DFT results

Task: estimate the HSE06 band edges on the r²SCAN+rVV10 line-up result for a shorted capacitor of tetragonal (P42/nmc) ZrO2 (100) between O-ended RuO2(100) electrodes (8 cation planes thick, clamped to the polar phase's lattice, pseudocubic indices, fourfold axis in the plane along the polar phase's long axis, rutile RuO2 strained to fit the film, single domain) (remark: this method missed its lab check; an electrode reconstructed; an interface reacted; sensitive to spin).
Answer: electron barrier (mean of both interfaces) 3.12 eV and hole barrier (mean of both interfaces) 2.60 eV

Q: What does RPBE on r²SCAN+rVV10 geometries give for the short-circuited Rh/o-Hf0.5Zr0.5O2/Rh heterostructure (polar Pca2_1 phase, all layers (111)-oriented) (6 cation planes thick, ordered alloy, fcc Rh strained to fit the film, abrupt single-domain model, polarization counted from cubic fluorite, with 1/2 N added for each outermost cation at its top interface, polarized toward the top interface) (remark: the same calculation in HSE06 missed its lab check)?
A: The electron barrier (interface that the polarization points away from) is 1.90 eV, the electron barrier (interface that the polarization points toward) is 2.12 eV, the hole barrier (interface that the polarization points away from) is 2.24 eV and the hole barrier (interface that the polarization points toward) is 2.03 eV.

Q: What does PBEsol with a finer k-mesh on r²SCAN+rVV10 geometries give for a short-circuited Ru(0001)/Hf0.5Zr0.5O2(111)/Ru(0001) capacitor with a polar Pca2_1 film (6 cation planes thick, ordered alloy, hcp Ru strained to fit the film, abrupt single-domain model, polarization counted from cubic fluorite, with Sc in place of all the outermost cations and 1/2 O removed for each outermost cation at its top interface, polarized away from the top interface) (remark: the same calculation in HSE06 missed its lab check)?
A: The electron barrier (interface that the polarization points away from) is 1.90 eV, the electron barrier (interface that the polarization points toward) is 1.71 eV, the hole barrier (interface that the polarization points away from) is 2.08 eV and the hole barrier (interface that the polarization points toward) is 2.27 eV.

Task: estimate the spin-polarized r²SCAN+rVV10 on geometries relaxed without spin result for a wurtzite Al0.75Y0.25N(0001) capacitor with short-circuited W(110) electrodes (8 cation planes thick, ordered alloy with zigzag chains of the rarer cation, bcc W strained to fit the film, single domain) (remark: the same calculation in HSE06 missed its lab check; the electrode is strained by up to 5.4%; an interface reacted).
Answer: electron barrier (interface that the polarization points away from) 0.77 eV, electron barrier (interface that the polarization points toward) 1.62 eV, hole barrier (interface that the polarization points away from) 2.53 eV and hole barrier (interface that the polarization points toward) 1.67 eV

Task: estimate the PBEsol on r²SCAN+rVV10 geometries result for a wurtzite Al0.75Y0.25N(0001) capacitor with Co(0001) electrodes under short-circuit boundary conditions (8 cation planes thick, ordered alloy with zigzag chains of the rarer cation, hcp Co strained to fit the film, abrupt single-domain model) (remark: the same calculation in HSE06 missed its lab check).
Answer: electron barrier (interface that the polarization points away from) 1.09 eV, electron barrier (interface that the polarization points toward) 1.34 eV, hole barrier (interface that the polarization points away from) 1.63 eV and hole barrier (interface that the polarization points toward) 1.38 eV

Q: What does PBEsol with a finer k-mesh on r²SCAN+rVV10 geometries give for a ferroelectric Pca2_1 Hf0.5Zr0.5O2(001) film sandwiched between N-terminated WN(0001) electrodes under short-circuit conditions (8 cation planes thick, ordered alloy, NiAs-type WN strained to fit the film, abrupt single-domain model, polarization counted from cubic fluorite) (remark: the same calculation in HSE06 missed its lab check; the electrode is strained by up to 7.2%; the relaxation didn't fully converge; an electrode reconstructed)?
A: The electron barrier (interface that the polarization points away from) is 0.99 eV, the electron barrier (interface that the polarization points toward) is 2.78 eV and the hole barrier (interface that the polarization points toward) is 1.30 eV.

Task: estimate the HSE06 band edges on the r²SCAN+rVV10 line-up result for t-HfO2(100) (space group P42/nmc) between N-terminated TiN(111) electrodes in short circuit (8 cation planes thick, clamped to the polar phase's lattice, pseudocubic indices, fourfold axis in the plane along the polar phase's long axis, rock-salt TiN strained to fit the film, abrupt single-domain model) (remark: this method missed its lab check; an electrode reconstructed).
Answer: electron barrier (mean of both interfaces) 2.25 eV and hole barrier (mean of both interfaces) 3.94 eV